DFT results

[r2SCAN+U] La3Mn2Sb3O14 (R-3m): mean Bader basin volume (La) = 17.9 Å³, mean Bader basin volume (Mn) = 10.9 Å³, mean Bader basin volume (Sb) = 9.1 Å³, mean Bader basin volume (O) = 13.7 Å³
[r²SCAN] tetragonal RhSnSbO₆ (P4₂nm): mean Bader basin volume (Rh) = 11.9 Å³, mean Bader basin volume (Sn) = 9.8 Å³, mean Bader basin volume (Sb) = 9.2 Å³, mean Bader basin volume (O) = 12.1 Å³
[r2SCAN+rVV10] monoclinic Y₆BTe₅ (C2/m): mean Bader basin volume (Y) = 16.9 Å³, mean Bader basin volume (B) = 27.8 Å³, mean Bader basin volume (Te) = 40.4 Å³
[r²SCAN] orthorhombic Ni₄Pd (Immm): mean Bader basin volume (Ni) = 10.7 Å³, mean Bader basin volume (Pd) = 14.6 Å³
[r²SCAN] BaCu5GaP2 (P4/mmm): mean Bader basin volume (Ba) = 25.5 Å³, mean Bader basin volume (Cu) = 12.5 Å³, mean Bader basin volume (Ga) = 14.1 Å³, mean Bader basin volume (P) = 22.0 Å³
[r²SCAN] Zr3Ir2CuZnAl2 (Amm2): mean Bader basin volume (Zr) = 13.5 Å³, mean Bader basin volume (Ir) = 27.3 Å³, mean Bader basin volume (Cu) = 21.5 Å³, mean Bader basin volume (Zn) = 15.4 Å³, mean Bader basin volume (Al) = 10.1 Å³
[r2SCAN+U] monoclinic Cu₂PtO₅ (C2/c): mean Bader basin volume (Cu) = 8.4 Å³, mean Bader basin volume (Pt) = 11.8 Å³, mean Bader basin volume (O) = 11.0 Å³
[r²SCAN] hexagonal YbZnPb (P6₃mc): mean Bader basin volume (Yb) = 18.1 Å³, mean Bader basin volume (Zn) = 20.2 Å³, mean Bader basin volume (Pb) = 33.8 Å³
[r²SCAN] tetragonal Mg₅IrPt₄ (P4/mmm): mean Bader basin volume (Mg) = 5.0 Å³, mean Bader basin volume (Ir) = 25.4 Å³, mean Bader basin volume (Pt) = 25.6 Å³
[r²SCAN] tetragonal Ca₂AgAu₄Ge₃ (P4̄m2): mean Bader basin volume (Ca) = 14.6 Å³, mean Bader basin volume (Ag) = 19.9 Å³, mean Bader basin volume (Au) = 25.4 Å³, mean Bader basin volume (Ge) = 19.2 Å³
[r²SCAN] monoclinic FrSeO₂F (P2₁/m): mean Bader basin volume (Fr) = 41.9 Å³, mean Bader basin volume (Se) = 17.6 Å³, mean Bader basin volume (O) = 19.3 Å³, mean Bader basin volume (F) = 18.2 Å³
[r2SCAN+rVV10] tetragonal RbSrAs (P4/nmm): mean Bader basin volume (Rb) = 35.0 Å³, mean Bader basin volume (Sr) = 22.4 Å³, mean Bader basin volume (As) = 58.6 Å³
[r²SCAN] Fe2Co3Pt2 (C2/m): mean Bader basin volume (Fe) = 10.7 Å³, mean Bader basin volume (Co) = 10.9 Å³, mean Bader basin volume (Pt) = 17.6 Å³
[r²SCAN] orthorhombic La₂PtAgGe₄ (Amm2): mean Bader basin volume (La) = 22.9 Å³, mean Bader basin volume (Pt) = 23.4 Å³, mean Bader basin volume (Ag) = 20.4 Å³, mean Bader basin volume (Ge) = 21.1 Å³
[r²SCAN] α-BaAl₂Ge₂: mean Bader basin volume (Ba) = 27.1 Å³, mean Bader basin volume (Al) = 10.5 Å³, mean Bader basin volume (Ge) = 36.2 Å³
[r2SCAN+U] monoclinic Li₂UBr₆ (C2/m): mean Bader basin volume (Li) = 4.0 Å³, mean Bader basin volume (U) = 20.2 Å³, mean Bader basin volume (Br) = 40.0 Å³